the aqueous cleavage of the Si-N bond of Si(NH2)3-NHSiH3 (a cluster model of silicon nitride) by OH⁻, 3 further explicit waters, etchant at 1 mol/L, associative path by r2SCAN-D4/SMD//B3LYP-D4 (remark: this method missed its lab check; in ωB97M-V/SMD it lies below a neighboring minimum, so is no barrier from that side) -> Gibbs energy of the third transition state relative to the separated reactants (Si-N breaks, 25 °C) 61.2 kJ/mol
the aqueous oxidation of the Ga-As bond of GaCl2(H2O)-AsH2 (a cluster model of GaAs) by Br2, 3 further explicit waters, etchant at 1 mol/L, multistep oxidation by PBE0-D3(BJ)/SMD//B3LYP-D4 (remark: this method missed its lab check; no saddle was found, so a constrained structure stands in for it; includes the metal's uptake of water; the metal may hold too few waters) -> Gibbs energy of the third transition state relative to the separated reactants (As-Br forms and H transfer, 25 °C) -82.0 kJ/mol
H₂O₂-induced oxidation in water of the In–Sb linkage in an InCl₂(H₂O)–SbH₂ cluster representing InSb, extra explicit H2O: 3, etchant: 1 mol/L, reaction type: multistep oxidation by ωB97M-V/SMD//B3LYP-D4 (remark: this method missed its lab check; in ωB97M-V/SMD it lies below a neighboring minimum, so is no barrier from that side; the vibrations don't confirm a saddle; includes the metal's uptake of water; the metal may hold too few waters) -> Gibbs energy of the third transition state relative to the separated reactants (In-Sb breaks, 25 °C) -246.1 kJ/mol
the aqueous cleavage of the Si-Si bond of SiH2(OH)-SiF3 (a cluster model of silicon) by F⁻, 3 further explicit waters, etchant at 1 mol/L, associative path by PBE0-D3(BJ)/SMD//B3LYP-D4 (remark: this method missed its lab check; no saddle was found, so a constrained structure stands in for it; in ωB97M-V/SMD it lies below a neighboring minimum, so is no barrier from that side) -> Gibbs energy of the third transition state relative to the separated reactants (Si-O forms, 25 °C) 15.5 kJ/mol
the aqueous cleavage of the Si-O bond of SiF3-OSi(OH)2F (a cluster model of SiO2) by HF with H3O⁺, 3 further explicit waters, etchant at 1 mol/L, its parts already together, associative path by ωB97M-V/C-PCM//B3LYP-D4 (remark: this method missed its lab check; in ωB97M-V/SMD it lies below a neighboring minimum, so is no barrier from that side) -> Gibbs energy of the third transition state relative to the separated reactants (H transfer, 25 °C) 43.8 kJ/mol, Gibbs energy of the fourth transition state relative to the separated reactants (Si-O breaks, 25 °C) 47.3 kJ/mol
aqueous-phase attack of the HF₂⁻ ion that cleaves the Si–N bond of SiH(OH)₂-NHSiH₃ (a cluster representing silicon nitride), associative pathway, 3 additional explicit waters, etchant concentration 1 mol/L by ωB97M-V/C-PCM//B3LYP-D4 (remark: this method missed its lab check; in ωB97M-V/SMD it lies below a neighboring minimum, so is no barrier from that side) -> Gibbs energy of the third transition state relative to the separated reactants (Si-N breaks, 25 °C) -8.5 kJ/mol
Si-Si bond hydrolysis (Si cluster model: Si(OH)₃-SiH₃, assisting base: ethylenediamine, solvent: water), associative pathway, 3 additional explicit waters, etchant concentration 1 mol/L by r2SCAN-D4/SMD//B3LYP-D4 (remark: this method missed its lab check; a structure keeps a stray imaginary mode) -> Gibbs energy of the third transition state relative to the separated reactants (H transfer, 25 °C) -4.5 kJ/mol
aqueous-phase attack of the HF₂⁻ ion that cleaves the Si–N bond of Si(NHSiH₃)(NH₂)₂-NHSiH₃ (a cluster representing silicon nitride), associative pathway, 3 additional explicit waters, etchant concentration 1 mol/L by LC-ωPBE-D3(BJ)/SMD//B3LYP-D4 (remark: this method missed its lab check; in ωB97M-V/SMD it lies below a neighboring minimum, so is no barrier from that side) -> Gibbs energy of the third transition state relative to the separated reactants (H transfer, 25 °C) 39.2 kJ/mol
the aqueous cleavage of the Si-O bond of SiF3-OSi(OH)2F (a cluster model of SiO2) by HF2⁻, 3 further explicit waters, etchant at 1 mol/L, associative path by ωB97M-V/C-PCM//B3LYP-D4 (remark: this method missed its lab check; in ωB97M-V/SMD it lies below a neighboring minimum, so is no barrier from that side) -> Gibbs energy of the third transition state relative to the separated reactants (H transfer, 25 °C) -45.4 kJ/mol
breaking of the Ga-As bond in a cluster model of GaAs, GaCl₂(H₂O)-AsH₂, on reaction with HCl in the aqueous phase, via initial addition of the incoming ligand to the metal, 1 M etchant as a preformed complex, 3 added explicit waters by LC-ωPBE-D3(BJ)/SMD//B3LYP-D4 (remark: this method missed its lab check; in ωB97M-V/SMD it lies below a neighboring minimum, so is no barrier from that side; includes the metal's uptake of water; the metal may hold too few waters) -> Gibbs energy of the third transition state relative to the separated reactants (Ga-As breaks, 25 °C) -9.2 kJ/mol
H₃O⁺-mediated Si–N hydrolysis in the SiN_x cluster model Si(NHSiH₃)(NH₂)₂-NHSiH₃ in aqueous acid, associative pathway, 3 additional explicit waters, etchant concentration 1 mol/L by r2SCAN-D4/SMD//B3LYP-D4 (remark: this method missed its lab check; in ωB97M-V/SMD it lies below a neighboring minimum, so is no barrier from that side) -> Gibbs energy of the third transition state relative to the separated reactants (3 H transfers, 25 °C) -15.6 kJ/mol, Gibbs energy of the fourth transition state relative to the separated reactants (H transfer, 25 °C) -10.8 kJ/mol
wet-etch step in which aqueous HF₂⁻ breaks the Ge-O bond of the GeO₂ cluster model Ge(OH)₂F-OGe(OH)₃, associative pathway, 3 additional explicit waters, etchant concentration 1 mol/L by PBE0-D3(BJ)/SMD//B3LYP-D4 (remark: this method missed its lab check; in ωB97M-V/SMD it lies below a neighboring minimum, so is no barrier from that side) -> Gibbs energy of the third transition state relative to the separated reactants (H transfer, 25 °C) -9.7 kJ/mol
splitting of Si(OH)F₂-OSi(OH)₃ (model cluster for SiO₂) at its Si–O bond by the HF₂⁻ anion together with the NH₄⁺ cation in aqueous medium, 3 extra explicit H2O, [preassociated etchant] = 1 M, associative mechanism by r2SCAN-D4/SMD//B3LYP-D4 (remark: this method missed its lab check; in ωB97M-V/SMD it lies below a neighboring minimum, so is no barrier from that side) -> Gibbs energy of the third transition state relative to the separated reactants (H transfer, 25 °C) -14.9 kJ/mol
wet-etch step in which aqueous HF₂⁻ breaks the Ga-P bond of the GaP cluster model Ga(OH)₂(H₂O)-PH₂, 3 added explicit waters, c(etchant) = 1 mol/L, via initial addition of the new group to the metal by ωB97M-V/SMD//B3LYP-D4 (remark: this method missed its lab check; in ωB97M-V/SMD it lies below a neighboring minimum, so is no barrier from that side; includes the metal's uptake of water; the metal may hold too few waters) -> Gibbs energy of the third transition state relative to the separated reactants (Ga-P breaks, 25 °C) -11.2 kJ/mol
Si–O bond cleavage in SiH₂(OSiH₃)–OSiH₃ (HSQ cluster model) by H₃PO₄ in aqueous solution, associative pathway, 3 additional explicit waters, etchant concentration 1 mol/L by LC-ωPBE-D3(BJ)/SMD//B3LYP-D4 (remark: this method missed its lab check; in ωB97M-V/SMD it lies below a neighboring minimum, so is no barrier from that side) -> Gibbs energy of the third transition state relative to the separated reactants (Si-O breaks, 25 °C) 53.6 kJ/mol
the aqueous cleavage of the Ge-O bond of Ge(OH)3-OSiH3 (a cluster model of SiGe's oxide) by HF2⁻ with NH4⁺, 3 further explicit waters, etchant at 1 mol/L, its parts already together, associative path by PBE0-D3(BJ)/SMD//B3LYP-D4 (remark: this method missed its lab check; the vibrations don't confirm a saddle) -> Gibbs energy of the third transition state relative to the separated reactants (Ge-O breaks, 25 °C) 30.1 kJ/mol
the aqueous cleavage of the W-O bond of WO2(OH)-OWO2OH (a cluster model of WO3) by two HF, 3 further explicit waters, etchant at 1 mol/L, its parts already together, a path on which the metal first binds the new group by ωB97M-V/C-PCM//B3LYP-D4 (remark: this method missed its lab check; no saddle was found, so a constrained structure stands in for it; includes the metal's uptake of water; the metal may hold too few waters; forms with a further bridge, which can be much lower, were left out) -> Gibbs energy of the third transition state relative to the separated reactants (W-O breaks, 25 °C) -17.7 kJ/mol
the aqueous cleavage of the Si-O bond of Si(OH)2F-OSi(OH)3 (a cluster model of SiO2) by two HF, 3 further explicit waters, etchant at 1 mol/L, its parts already together, associative path by LC-ωPBE-D3(BJ)/SMD//B3LYP-D4 (remark: this method missed its lab check; in ωB97M-V/SMD it lies below a neighboring minimum, so is no barrier from that side) -> Gibbs energy of the third transition state relative to the separated reactants (Si-O breaks, 25 °C) 45.7 kJ/mol
aqueous cleavage of the Si-F bond of Si(OSiH3)3-F (a cluster model of fluorinated SiO2) by water, 3 additional explicit water molecules, pure water, associative mechanism by ωB97M-V/SMD//B3LYP-D4 (remark: this method missed its lab check; in ωB97M-V/SMD it lies below a neighboring minimum, so is no barrier from that side) -> Gibbs energy of the third transition state relative to the separated reactants (H transfer, 25 °C) 55.4 kJ/mol
aqueous-phase reaction of F⁻ with Ge(SiH₃)(OH)₂-H (SiGe cluster model) that breaks the Ge-H bond, associative pathway, 3 additional explicit waters, etchant concentration 1 mol/L by r2SCAN-D4/SMD//B3LYP-D4 (remark: this method missed its lab check; in ωB97M-V/SMD it lies below a neighboring minimum, so is no barrier from that side) -> Gibbs energy of the third transition state relative to the separated reactants (H transfer, 25 °C) 107.8 kJ/mol
the aqueous cleavage of the Si-O bond of SiH3-OSiH3 (a cluster model of hydrogen silsesquioxane) by HF, 3 further explicit waters, etchant at 1 mol/L, associative path by ωB97M-V/C-PCM//B3LYP-D4 (remark: this method missed its lab check; no saddle was found, so a constrained structure stands in for it) -> Gibbs energy of the third transition state relative to the separated reactants (Si-O breaks, 25 °C) 29.8 kJ/mol
GeF₃-OSiH₃ + HF₂⁻ reaction (aqueous, Ge-O cleavage, SiGe oxide cluster model), associative pathway, 3 additional explicit waters, etchant concentration 1 mol/L by LC-ωPBE-D3(BJ)/SMD//B3LYP-D4 (remark: this method missed its lab check; in ωB97M-V/SMD it lies below a neighboring minimum, so is no barrier from that side) -> Gibbs energy of the third transition state relative to the separated reactants (H transfer, 25 °C) -80.2 kJ/mol
the aqueous cleavage of the Si-N bond of Si(NH2)2-NH in the ring Si(NH2)2NH(SiH2NH) (a cluster model of silicon nitride) by F⁻, 3 further explicit waters, etchant at 1 mol/L, associative path by PBE0-D3(BJ)/SMD//B3LYP-D4 (remark: this method missed its lab check; in ωB97M-V/SMD it lies below a neighboring minimum, so is no barrier from that side) -> Gibbs energy of the third transition state relative to the separated reactants (Si-N breaks and H transfer, 25 °C) 16.7 kJ/mol
the aqueous cleavage of the Si-O bond of Si(OSiH3)F2-OSiH3 (a cluster model of SiO2) by water (helped by NH4⁺), 3 further explicit waters, etchant at 1 mol/L, associative path by LC-ωPBE-D3(BJ)/SMD//B3LYP-D4 (remark: this method missed its lab check; in ωB97M-V/SMD it lies below a neighboring minimum, so is no barrier from that side) -> Gibbs energy of the third transition state relative to the separated reactants (H transfer, 25 °C) 49.5 kJ/mol